Crystal  Symmetry  Functional  Compression modulus [GPa]
ZrGe3O8  Cmmm  rigid-ion Morse (force field)  276
In2AsSb  P-4m2  revPBE  40
NbTi3C4  P-43m  PET-OMat-S (machine-learned potential)  163
TaS4  P4/mcc  r²SCAN  79